Simulation summary

Q: What does r2SCAN give for an O atom (bonded to 4 Zn; 3.72 Å from the defect) at an O vacancy holding two H (charge 0; as two H on metals; the missing O was bonded to 2 In and 2 Zn; nearest metals Zn at 1.9 Å, Zn at 2.3 Å, In at 2.4 Å, In at 2.6 Å and Zn at 2.7 Å) in amorphous In-Zn-O with In:Zn = 1:3 (remark: not checked against measurements; a learned potential made the glass; includes a lasting rearrangement of the glass; with the core hole its sign may differ)?
A: The initial-state ΔBE(O 1s) vs. the O mean in the defect-free film is 0.59 eV and the change in the atom's initial-state O 1s binding energy on introducing the defect is 0.10 eV.

Q: What does r2SCAN give for an O atom (bonded to 2 Ga and 1 Zn; 3.15 Å from the defect) at interstitial H (charge -1; as a hydroxyl; nearest metals Zn at 2.4 Å, Zn at 2.4 Å, Ga at 2.6 Å, In at 2.9 Å and In at 3.5 Å) in amorphous InGaZnO4 of low density (5.24 g/cm³) (remark: not checked against measurements; a learned potential made the glass; it may ionize in a larger cell; metals trap two of the electrons, and in HSE06 such forms are almost never as stable as charge +1; without the cell's charged background, about 0.2 eV higher per unit of positive charge; with the core hole its sign may differ)?
A: The initial-state ΔBE(O 1s) vs. the O mean in the defect-free film is 0.54 eV and the change in the atom's initial-state O 1s binding energy on introducing the defect is 0.10 eV.

Task: estimate the r2SCAN result for an O atom (bonded to 1 In and 3 Zn; 3.42 Å from the defect) at an O vacancy (charge 0; the missing O was bonded to 1 In, 1 Ga and 2 Zn; nearest metals Ga at 1.7 Å, Zn at 1.7 Å, Zn at 1.9 Å, In at 2.8 Å and Ga at 3.5 Å) in amorphous mixed oxide of indium, gallium and zinc in the atomic proportions 1:3:6 (remark: not checked against measurements; a learned potential made the glass; with the core hole its sign may differ).
Answer: initial-state ΔBE(O 1s) vs. the O mean in the defect-free film 0.57 eV and change in the atom's initial-state O 1s binding energy on introducing the defect 0.11 eV

Task: estimate the r2SCAN result for an O atom (bonded to 1 Ga and 2 Zn; 2.85 Å from the defect) at an O vacancy holding one H (charge +1; as H on metal; the missing O was bonded to 3 Ga; nearest metals Ga at 1.8 Å, Ga at 2.0 Å, Ga at 2.0 Å, Zn at 3.2 Å and Ga at 3.4 Å) in amorphous Ga-Zn-O with Ga:Zn = 5:1 (remark: not checked against measurements; a learned potential made the glass; includes a lasting rearrangement of the glass; without the cell's charged background, about 0.2 eV higher per unit of positive charge; with the core hole its sign may differ).
Answer: initial-state ΔBE(O 1s) vs. the O mean in the defect-free film -0.62 eV and change in the atom's initial-state O 1s binding energy on introducing the defect 0.17 eV